First-principles data

Compound, Space group, Method, Formation energy per atom [eV per atom]
C13H13NO4, P-1, r²SCAN+rVV10, -0.3
O1 P3 Sr3 Ta1, Pnma, r²SCAN+rVV10, -1.7
Ge2OF2, C2/m, r²SCAN+rVV10, -1.8
LaGaI4, C2/m, r²SCAN+rVV10, -1.2
Al2 Ba1 O8 Ti2, P-3, r²SCAN, -3.3
C18H14Cl2PdS2, P-1, r²SCAN+rVV10, 0.0
Ca2MgAl2Si3O12, P1, r²SCAN, -3.2
Cr1 Pd9 Te2, P4/mmm, r²SCAN, -0.2
Ga3 Ni4 Ru1 Y2, P-4m2, r²SCAN, -0.5
Br11 K1 Mo2, P-1, r²SCAN+U+rVV10, -0.7
SrMg4AgZn2, R-3m, r²SCAN, -0.1
Cu1 F5 Y1, C2/c, r²SCAN, -3.3